Calculated properties

hexagonal Pt2Ag7 (space group P-62m) | DFT-r2SCAN | density: 12.45 g/cm³ | mean distance to the nearest neighbour: 2.777 Å | lattice constant a: 7.893 Å | lattice constant c: 2.830 Å | mean distance from Pt to its 11 nearest neighbours: 2.840 Å
monoclinic Ga2AlInSe6 (space group Cm) | HSE06+D3 | density: 5.131 g/cm³ | mean distance to the nearest neighbour: 2.436 Å | lattice constant a: 20.13 Å | lattice constant b: 3.851 Å | lattice constant c: 6.305 Å | β of the conventional cell: 91.20 °
tetragonal Cs2MgBr2Cl2 (space group I4/mmm) | DFT-HSE06 | density: 3.607 g/cm³ | mean distance to the nearest neighbour: 2.898 Å | lattice constant a: 5.191 Å | lattice constant c: 17.80 Å | mean distance from Cl to its nearest neighbour: 2.595 Å | mean distance from Br to its nearest neighbour: 2.664 Å
orthorhombic Ba2ZnAsSb (space group Cmc21) | DFT-PBEsol | density: 5.528 g/cm³ | mean distance to the nearest neighbour: 2.900 Å | lattice constant a: 4.568 Å | lattice constant b: 17.00 Å | lattice constant c: 8.304 Å | mean distance from Zn to its 4 nearest neighbours: 2.783 Å
orthorhombic LaNi2PN (space group Cmcm) | DFT-r2SCAN | density: 7.299 g/cm³ | mean distance to the nearest neighbour: 2.171 Å | lattice constant a: 3.635 Å | lattice constant b: 11.19 Å | lattice constant c: 6.742 Å | mean distance from P to its 6 nearest neighbours: 2.318 Å
cubic MgCd3Ir4Rh4Al4 (space group P-43m) | DFT-r2SCAN | density: 11.65 g/cm³ | mean distance to the nearest neighbour: 2.652 Å | lattice constant a: 6.173 Å | mean distance from Mg to its 8 nearest neighbours: 2.631 Å | mean distance from Cd to its 8 nearest neighbours: 2.687 Å
orthorhombic BaSrLa2V2O8 (space group Amm2) | DFT-r2SCAN | density: 6.272 g/cm³ | mean distance to the nearest neighbour: 2.140 Å | lattice constant a: 5.516 Å | lattice constant b: 5.497 Å | lattice constant c: 12.79 Å | mean distance from Sr to its 9 nearest neighbours: 2.684 Å
orthorhombic SrCaSeS3 (space group Aem2) | DFT-r2SCAN | density: 3.575 g/cm³ | mean distance to the nearest neighbour: 2.459 Å | lattice constant a: 7.544 Å | lattice constant b: 8.636 Å | lattice constant c: 8.636 Å | mean distance from Se to its nearest neighbour: 2.243 Å
monoclinic CsKLiSb (space group P21/m) | DFT-HSE06 | density: 3.195 g/cm³ | mean distance to the nearest neighbour: 3.191 Å | lattice constant a: 6.550 Å | lattice constant b: 6.382 Å | lattice constant c: 7.744 Å | β of the conventional cell: 105.1 °
triclinic Mn2VB4 (space group P1) | DFT-r2SCAN | density: 5.826 g/cm³ | mean distance to the nearest neighbour: 1.938 Å | lattice constant a: 4.238 Å | lattice constant b: 4.239 Å | lattice constant c: 6.810 Å | mean distance from Mn to its 7 nearest neighbours: 2.222 Å
orthorhombic Fe8Co6MnNi (space group Fmmm) | DFT-r2SCAN | density: 8.236 g/cm³ | mean distance to the nearest neighbour: 2.450 Å | lattice constant a: 5.692 Å | lattice constant b: 8.045 Å | lattice constant c: 16.10 Å | mean distance from Ni to its 14 nearest neighbours: 2.634 Å
HfZr3Pd4Ge4 (space group Cm) | DFT-r2SCAN | density: 9.145 g/cm³ | mean distance to the nearest neighbour: 2.619 Å | lattice constant a: 15.27 Å | lattice constant b: 4.285 Å | lattice constant c: 7.419 Å | β of the conventional cell: 119.1 °
Cd4FeOTe4 (space group I-4) | DFT-r2SCAN | density: 5.891 g/cm³ | mean distance to the nearest neighbour: 2.423 Å | lattice constant a: 9.701 Å | lattice constant c: 6.182 Å | mean distance from Te to its 4 nearest neighbours: 2.793 Å
monoclinic HfZrSnS2Te3Se (space group Cm) | rVV10 | density: 5.806 g/cm³ | mean distance to the nearest neighbour: 2.702 Å | lattice constant a: 14.71 Å | lattice constant b: 3.869 Å | lattice constant c: 9.462 Å | β of the conventional cell: 103.8 °
trigonal WHfTiS6 (space group P312) | DFT-PBEsol | density: 5.883 g/cm³ | mean distance to the nearest neighbour: 2.395 Å | lattice constant a: 6.053 Å | lattice constant c: 5.360 Å | mean distance from Ti to its 6 nearest neighbours: 2.416 Å | mean distance from Hf to its 6 nearest neighbours: 2.503 Å
orthorhombic Pb4SnSe2STe2 (space group Amm2) | DFT-r2SCAN | density: 7.450 g/cm³ | mean distance to the nearest neighbour: 2.977 Å | lattice constant a: 6.291 Å | lattice constant b: 6.292 Å | lattice constant c: 31.37 Å | mean distance from Se to its 6 nearest neighbours: 3.122 Å
orthorhombic Ba3SrSi6 (space group Amm2) | DFT-r2SCAN | density: 4.137 g/cm³ | mean distance to the nearest neighbour: 2.802 Å | lattice constant a: 4.064 Å | lattice constant b: 5.078 Å | lattice constant c: 25.99 Å | mean distance from Sr to its 7 nearest neighbours: 3.366 Å
tetragonal Cr4Al5 (space group I4/mmm) | DFT-PBEsol | density: 4.762 g/cm³ | mean distance to the nearest neighbour: 2.528 Å | lattice constant a: 7.910 Å | lattice constant c: 3.823 Å | mean distance from Cr to its 12 nearest neighbours: 2.627 Å
monoclinic RbKScSbTe4 (space group P2/m) | DFT-r2SCAN | density: 4.711 g/cm³ | mean distance to the nearest neighbour: 3.150 Å | lattice constant a: 7.703 Å | lattice constant b: 4.411 Å | lattice constant c: 8.689 Å | β of the conventional cell: 106.8 °
BaSrGa6AlIn (space group Imm2) | DFT-r2SCAN | density: 5.691 g/cm³ | mean distance to the nearest neighbour: 2.803 Å | lattice constant a: 6.460 Å | lattice constant b: 6.464 Å | lattice constant c: 21.94 Å | mean distance from Al to its 5 nearest neighbours: 2.628 Å
tetragonal Zr4Ta4Rh (space group I4/mmm) | DFT-r2SCAN | density: 11.43 g/cm³ | mean distance to the nearest neighbour: 2.855 Å | mean distance from Zr to its 14 nearest neighbours: 3.155 Å | mean distance from Ta to its 14 nearest neighbours: 3.099 Å
rhombohedral Zn2PbMnO6 (space group R3) | DFT-PBEsol | density: 7.471 g/cm³ | mean distance to the nearest neighbour: 1.947 Å | lattice constant a: 5.222 Å | lattice constant c: 13.80 Å | mean distance from Zn to its 6 nearest neighbours: 2.127 Å
Zn6SnO8 (space group Fm-3m) | DFT-HSE06 | density: 6.561 g/cm³ | mean distance to the nearest neighbour: 2.107 Å | lattice constant a: 8.648 Å | mean distance from Zn to its 6 nearest neighbours: 2.164 Å
vysotskite (PdS) (space group P42/m) | DFT-r2SCAN | density: 6.618 g/cm³ | mean distance to the nearest neighbour: 2.335 Å | lattice constant a: 6.472 Å | lattice constant c: 6.636 Å | mean distance from S to its 4 nearest neighbours: 2.348 Å; vs observed: density 6.6 g/cm³ (B34), a = 6.43, c = 6.63 Å (tetragonal)